When orthorhombic AuCu6Ge2 in Immm, orthorhombic is calculated with r2SCAN meta-GGA, the Drude plasma energy ħΩ_p is 5.46 eV, the root-mean-square Fermi velocity is 7.92 ×10⁵ m/s, the ρλ is 13.7 ×10⁻¹⁶ Ω m², the smallest intraband plasma frequency is 5.10 eV, the plasma frequency along the direction where it is highest is 5.93 eV and the resistivity × MFP along the best axis is 11.0 ×10⁻¹⁶ Ω m².

We ran r2SCAN meta-GGA on tetragonal Al4Au3PdBa2 in P-4m2, tetragonal and found that its Drude plasma energy ħΩ_p is 4.18 eV, its root-mean-square Fermi velocity is 5.26 ×10⁵ m/s, its ρλ is 15.8 ×10⁻¹⁶ Ω m², its smallest intraband plasma frequency is 3.22 eV, its plasma frequency along the direction where it is highest is 4.59 eV and its resistivity × MFP along the best axis is 12.9 ×10⁻¹⁶ Ω m².

We ran r2SCAN meta-GGA on tetragonal GaInNi2Co2Mn2 in P-4m2, tetragonal and found that its Drude plasma energy ħΩ_p is 5.26 eV, its root-mean-square Fermi velocity is 6.89 ×10⁵ m/s, its ρλ is 13.3 ×10⁻¹⁶ Ω m², its smallest intraband plasma frequency is 5.25 eV, its plasma frequency along the direction where it is highest is 5.27 eV and its resistivity × MFP along the best axis is 13.1 ×10⁻¹⁶ Ω m².

When monoclinic Sn3Au8Sr2Ba in C2/m, monoclinic is calculated with r2SCAN meta-GGA, the Drude plasma energy ħΩ_p is 3.80 eV, the root-mean-square Fermi velocity is 5.82 ×10⁵ m/s, the ρλ is 21.0 ×10⁻¹⁶ Ω m², the smallest intraband plasma frequency is 3.11 eV, the plasma frequency along the direction where it is highest is 4.43 eV and the resistivity × MFP along the best axis is 15.6 ×10⁻¹⁶ Ω m².

When rhombohedral Sc8CP3Te3 in R-3m, rhombohedral is calculated with r2SCAN meta-GGA, the Drude plasma energy ħΩ_p is 2.67 eV, the root-mean-square Fermi velocity is 2.77 ×10⁵ m/s, the ρλ is 21.5 ×10⁻¹⁶ Ω m², the smallest intraband plasma frequency is 1.61 eV, the plasma frequency along the direction where it is highest is 3.06 eV and the resistivity × MFP along the best axis is 16.5 ×10⁻¹⁶ Ω m².

When rhombohedral SnHf2P in R3m, rhombohedral is calculated with r2SCAN meta-GGA, the Drude plasma energy ħΩ_p is 4.47 eV, the root-mean-square Fermi velocity is 6.67 ×10⁵ m/s, the ρλ is 17.9 ×10⁻¹⁶ Ω m², the smallest intraband plasma frequency is 3.37 eV, the plasma frequency along the direction where it is highest is 4.93 eV and the resistivity × MFP along the best axis is 14.8 ×10⁻¹⁶ Ω m².

When MgZr in P-3m1 is calculated with r2SCAN meta-GGA, the Drude plasma energy ħΩ_p is 3.48 eV, the root-mean-square Fermi velocity is 4.41 ×10⁵ m/s, the ρλ is 20.0 ×10⁻¹⁶ Ω m², the smallest intraband plasma frequency is 3.03 eV, the plasma frequency along the direction where it is highest is 3.68 eV and the resistivity × MFP along the best axis is 17.2 ×10⁻¹⁶ Ω m².

When orthorhombic MgB in Fmmm, orthorhombic is calculated with r2SCAN meta-GGA, the Drude plasma energy ħΩ_p is 5.40 eV, the root-mean-square Fermi velocity is 8.17 ×10⁵ m/s, the ρλ is 15.2 ×10⁻¹⁶ Ω m², the smallest intraband plasma frequency is 4.46 eV, the plasma frequency along the direction where it is highest is 6.30 eV and the resistivity × MFP along the best axis is 11.9 ×10⁻¹⁶ Ω m².